## surface formed by adsorbing HCl on bare GaAs(110) at an areal density of 6.7 nm⁻², 1.35 nm² supercell
r²SCAN+rVV10 results
remark: a rebuilt layer, which a real surface needn't reach; from a provisional projection
pre-modification mean ICOHP of the back bonds to Ga that survive, at surface As that becomes bonded to 1 added H: -4.91 eV
avg. ICOHP (As–Ga back bonds, intact), after modification, surface As bound to 1 added H: -5.09 eV